Calculated properties

When an O atom (neighbours Ga at 1.83 Å (which has 4 O), Ga at 1.86 Å (5 O), Zn at 2.11 Å (5 O); 3.39 Å from the defect) at an O vacancy (charge 0; the missing O was bonded to 2 In and 2 Zn; nearest metals In at 2.0 Å, In at 2.2 Å, Zn at 2.6 Å, Zn at 3.1 Å and In at 3.7 Å) in amorphous oxide with a metal composition of In:Ga:Zn = 2:1:2 (smeared by 1 eV, energy axis anchored to the peak position measured for ZnO) is calculated with r2SCAN with half a core hole (remark: not checked against measurements; a learned potential made the glass; it may ionize in a larger cell), the O K-edge σ_abs at peak 1 of 2 is 1.05 Mb and the oxygen K-edge photoabsorption cross section at peak 2 of 2 is 1.20 Mb.